| formula | symmetry | system | method | remark | result |
|---|---|---|---|---|---|
| polar orthorhombic hafnium oxide | - | vacancy-assisted diffusion of substitutional Zr on Hf sites, -4 charge state | r2SCAN | The r2SCAN search in 96 sites also met a path whose top is at only about 2.3 eV; this method missed its lab check | hopping barrier within the (0 1 0) plane 2.77 eV |
| B1 magnesium sulfide | - | Mg diffusing interstitially, ion charge: 2, path: the easiest | r²SCAN on a learned potential's paths | - | migration energy 0.57 eV |
| rutile germanium dioxide | - | Na diffusing interstitially, +1 charge state | r2SCAN | - | energy barrier for migration along [0 0 1] 0.23 eV; migration barrier ΔEm in all three dimensions (upper limit) 3.11 eV |
| gallium antimonide | - | Ag diffusing interstitially, +1 charge state | RPA+ on HSE06's orbitals | - | three-dimensional diffusion barrier 0.25 eV |
| indium phosphide | - | Pd diffusing interstitially, neutral | CCSD(T) embedded in RPA+ | The region's orbitals weren't clearly set apart from the rest in both structures, so the two regions may not be alike | three-dimensional diffusion barrier 0.68 eV |
| corundum alumina | - | vacancy-assisted diffusion of substitutional Sn on Al sites, -2 charge state | r2SCAN | 1 of the search's elastic bands or relaxations gave no result, which could hide a lower path; this method missed its lab check | hopping barrier within the (0 0 1) plane 2.40 eV |
| bixbyite yttrium oxide | - | vacancy-assisted diffusion of substitutional F on O sites, +3 charge state | HSE06 | The guest and the vacancy have formal charges of one sign, so they may repel, and be kept together only by the definition; this method missed its lab check | three-dimensional diffusion barrier 1.08 eV |
| rock-salt BaSe | Fm-3m | Se migration by the vacancy mechanism, charge: -2, path: the easiest | r²SCAN+rVV10 on a learned potential's paths | - | migration energy 1.55 eV |
| Au₂Sr₃ | R-3, No. 148 | Sr diffusing interstitially, path: the easiest | r²SCAN on a learned potential's paths | - | migration energy 0.23 eV |
| CaO | - | Ca migration by the vacancy mechanism, rock-salt, charge -2 | CCSD(T) embedded in RPA+ | not checked against measurements | migration barrier for a nearest-neighbor hop of 3.39 Å 2.18 eV |
| gallium arsenide | - | Cr diffusing interstitially, +1 charge state, unpaired electrons: 5 | RPA+ on HSE06's orbitals | - | three-dimensional diffusion barrier 0.49 eV |
| In2O3 | Ia-3 | Pd migration by the interstitial mechanism, bixbyite, charge +2, unpaired electrons: 2 | HSE06 | The lowest form's or the saddle's largest moves, in the smaller cell and then in HSE06, add up to over 0.8 Å, so HSE06's value is less sure; If the spin changes on the way, to 0 unpaired electrons, the barrier in r2SCAN could be as low as 1.35 eV; If the spin changes on the way, to 0 unpaired electrons, the barrier in HSE06 could be as low as 1.25 eV | three-dimensional migration energy 1.57 eV |
| SnO2 | P42/mnm | Ti migration by the interstitial mechanism, rutile, charge +4 | r2SCAN | The lowest form's or the saddle's largest moves, in the smaller cell and then in HSE06, add up to over 0.8 Å, so HSE06's value is less sure | energy barrier for migration along [0 0 1] 0.48 eV; migration barrier ΔEm in all three dimensions (upper limit) 1.60 eV |
| SrS | - | Sr migration by the vacancy mechanism, rock-salt, charge -2 | r2SCAN | not checked against measurements | migration barrier for a nearest-neighbor hop of 4.27 Å 1.91 eV |
| zinc oxide | - | Vac_O migration, +2 charge state | r2SCAN | not checked against measurements | migration barrier for a nearest-neighbor hop of 3.21 Å 1.53 eV |
| ordered zinc-blende In₀.₅Ga₀.₅As | - | vacancy-assisted diffusion of substitutional Se on As sites, +2 charge state | RPA+ on HSE06's orbitals | The guest and the vacancy have formal charges of one sign, so they may repel, and be kept together only by the definition; The program warned of gap_may_close; this method missed its lab check | hopping barrier within the (0 0 1) plane 2.49 eV |